First-principles data

With HSE06, we obtain for substitutional Li on the C site in zinc-blende silicon carbide (charge +1, 2 unpaired electrons, Li relaxed off the site, like an interstitial beside a vacancy) (remark: from a small supercell, whose images affect the defect strongly) a distance from Li to C (the 2 nearest C among the neighbors of Li and of its starting site) of 1.96 Å, a distance from Li to C (the 3rd nearest C among the neighbors of Li and of its starting site) of 1.97 Å, a distance from Li to Si (the nearest Si among the neighbors of Li and of its starting site) of 2.21 Å, a distance from Li to Si (the 2nd to 3rd nearest Si among the neighbors of Li and of its starting site) of 2.25 Å, a distance from Li to Si (the 4th to 5th nearest Si among the neighbors of Li and of its starting site) of 2.36 Å and a distance from Li to Si (the 6th nearest Si among the neighbors of Li and of its starting site) of 2.37 Å.